Computed values

Q: What does r2SCAN meta-GGA give for YPtSi in P-6m2?
A: The heat of formation is -1.25 eV per atom.